harmonic transition-state theory on RPBE//rev-vdW-DF2 predicts that the reaction HI* → H* + I* on Ru(0001) precovered with 2.5 acac per nm² (1.59 nm² cell, acac: acetylacetonate) (remark: the layer rearranges into a higher form than its reference, and a lower one may exist; a lower path, on which other bonds change too, may exist; any barrier to entering the layer is left out; the saddle is mainly another motion than the bond's breaking) has a log10 γ (reaction probability per gas-phase collision with the surface, no blocking by the layer, 300 °C) of -8.5.
PBEsol ΔSCF on HSE06+D3(BJ) geometries predicts that a Hf atom (bonded to 6 O at 1.92 to 2.39 Å; 2.5 Å from the defect's centre; 6.1 Å into the amorphous HfO2 from the interface) at an O vacancy (charge +2; 4.2 Å into the amorphous HfO2 from the interface) in a stack of monolayer MoS2 capped with amorphous HfO2 (remark: atoms' shifts narrowly missed their lab check; one small model of the interface; the frozen core made Hf's shifts 21% too large in test molecules) has an EB(Hf 4f, with defect) − EB(Hf 4f, same atom without defect) of 0.67 eV, a ΔEB^initial(Hf 4f) vs. the same atom without the defect of 0.73 eV and a final-state contribution to the Hf 4f core-level shift relative to the same atom without the defect of -0.06 eV.
ωB97M-V//r2SCAN+rVV10 gives the reaction Zn* + 2 Cl* + 2 SMe2(g) → Zn vacancy + ZnCl2(SMe2)2(g) at a top Zn atom (originally bonded to 4 Cl) on (100)-oriented δ-ZnCl2 surface (1.82 nm² supercell) (remark: not checked against measurements) an overall reaction energy, normalized per atom removed of 0.92 eV.
r2SCAN gives O_i in a-In-Ga-Zn-O (In:Ga:Zn = 4:2:3) (remark: a learned potential made the glass; not checked against measurements; it may sooner change its charge at some sites; a lower hop is often missed; the sites that gave a value needn't be typical) a standard deviation over sites of the lowest single-hop barrier (charge -2, the spare oxide ion moves on) of 0.32 eV.
RPBE on rescaled r2SCAN geometries predicts that tantalum heminitride (Ta2N) (P-3m1) (remark: not checked against measurements) has an area-normalized bulk ballistic conductance G_bal/A along [1-100] at 300 K of 0.682 ×10¹⁵ S/m².
r2SCAN gives F on O's site next to Sc on Hf's site in HfZrO4 (Pc) (polar orthorhombic phase, Hf and Zr in alternate (001) planes, charge 0, on the O site with 2 Hf at 2.04 to 2.13 Å and 1 Zr at 2.17 Å, atom: Hf with 6 O at 2.02 to 2.23 Å and 1 F at 2.25 Å, 2.3 Å from the defect) a QTAIM atomic charge of Hf in the ground state of 2.66 e and a Hf Bader charge variation ΔQ with respect to the perfect lattice of 0.00 e.
harmonic transition-state theory on RPBE//rev-vdW-DF2 predicts that the reaction Al(CH3CH(CH2)CH3)3Cl* + ZrCp2Cl* → Zr(CH3CH(CH2)CH3)Cp2Cl* + Al(CH3CH(CH2)CH3)2Cl* on Al-terminated D023-ZrAl3(110) (remark: a much lower path may exist; only an estimate, as no saddle converged) has a log10 k_fwd (s⁻¹ per site, unit coverages) at 200 °C of -6.4, a log10 k_fwd (s⁻¹ per site, unit coverages) at 300 °C of -3.1, a log10 k_fwd (s⁻¹ per site, unit coverages) at 400 °C of -0.7 and a log10 of the reverse rate coefficient in s⁻¹ per surface site at 300 °C, for unit coverages of the reacting species of -0.6.
r2SCAN predicts that S on P's site at the P core of the 30° Shockley partial in indium monophosphide (InP) (F-43m) (Burgers vector 1/6⟨112⟩, line along ⟨110⟩, glide plane (111), core structure: glide set, with its core atoms paired along the line, one defect per 16.7 Å of line) (remark: this method missed its lab check in Si; includes the potential of a charged line, which depends on the cell) has a binding energy to the dislocation (positive = attractive) at a Fermi level 0.49 eV above the VBM of 0.11 eV and a binding energy to the dislocation (positive = attractive) at a Fermi level 0.99 eV above the VBM of 1.11 eV.
RPBE gives the CO adsorption complex on clean Ag(111) (molecular adsorption, coverage 0.87 nm⁻²) (remark: the same calculation in r2SCAN+rVV10 missed its lab check) an electronic adsorption energy ΔE_ads, exothermic negative of 0.04 eV.
r2SCAN+rVV10 gives the reaction GeH3CH3(g) → GeH2CH3* + H* (dissociative adsorption) at facing atoms of two dimer rows (bare Si and bare Si) on clean Si(001)-2×1 (2.36 nm² cell) (remark: this method missed its lab check on barriers; a state with two lone dangling bonds may have a lower, spin-polarized form; the saddle may be that of another motion) an activation barrier relative to the adsorbed state of 0.06 eV, a TS energy vs. separated reactants of -0.61 eV and an activation energy of the reverse reaction of 1.67 eV.
r2SCAN predicts that Li on Mg's site next to Ti on Mg's site in MgO (Fm-3m) (in its lowest form at each charge) (remark: not checked against measurements) has a relaxation volume ΔV_rel of the 0 charge state of 0.6 Å^3.
RPBE predicts that gold dialuminide (AuAl2) (Fm-3m) (fluorite phase, (111)[11-2] shear deformation with the remaining strain components free to relax) has a τ_true(γ = 1.4%) of 0.41 GPa, a τ_true(γ = 3.5%) of 1.07 GPa, a τ_true(γ = 7%) of 2.28 GPa, a τ_true(γ = 10.5%) of 3.60 GPa, a τ_true(γ = 14%) of 4.95 GPa and a τ_true(γ = 17.5%) of 6.29 GPa.
HSE06 ΔSCF on r2SCAN geometries predicts that a Ga atom (with a share of the trapped electrons; neighbours O at 1.95, 1.97 and 2.03 Å; nearest metal Zn at 2.41 Å; 1.56 Å from the defect) at an O vacancy (charge 0; the missing O was bonded to 2 Ga and 1 Zn; nearest metals Zn at 1.3 Å, Ga at 1.6 Å, Ga at 2.8 Å, Ga at 3.2 Å and Ga at 3.5 Å) in non-crystalline Ga-Zn oxide of metal composition Ga:Zn = 2:1 (remark: not checked against measurements; a learned potential made the glass; includes a lasting rearrangement of the glass) has a core-electron binding energy shift ΔCEBE of Ga 2p from the Ga mean in the defect-free film of -0.07 eV.
DD-PBE0 on HSE06 geometries predicts that B on the N site in hexagonal boron nitride (at the measured lattice, charge -1, spin 1/2, about C3v symmetry, nucleus: N with 3 B at 1.44 to 1.45 Å, 3.27 Å from the atom with the most spin, mean of 3 alike) has an a_iso(¹⁴N) of 3.99 MHz, a ¹⁴N dipolar HFCC A_dip (A∥ = A_iso + 2A_dip) of 0.91 MHz, a CQ(¹⁴N) of -0.18 MHz and a spin-up minus spin-down electron count in the atom's Voronoi cell of 0.019 electrons.
one-shot HSE06 on r2SCAN+rVV10 orbitals and geometries gives an isolated slab with 4 metal-atom layers built from bulk ferroelectric Pca21 HfO2 in the (001) orientation (polar along c, 1×2 lateral cell, O²⁻ excess on the positive face and equal deficit on the negative face, each 1 per 52 Å²) (remark: this method missed its lab check; it may have no barrier to the lower form; only metastable; the k-mesh can miss a band edge) an IE from the bulk valence band edge (P⁺ face) of 8.05 eV and a bulk-referenced ionization potential of the negatively polarized surface of 8.93 eV.
LAK on r2SCAN geometries gives an In atom (bonded to 5 O at 2.06 to 2.20 Å) in a-In–Ga–Zn–O with cation ratio In:Ga:Zn = 5:1:3 (pristine, quenched model 5) (remark: such values missed their lab check, which had only other elements; a learned potential made the glass) a ¹¹⁵In quadrupolar coupling constant C_Q of 296 MHz.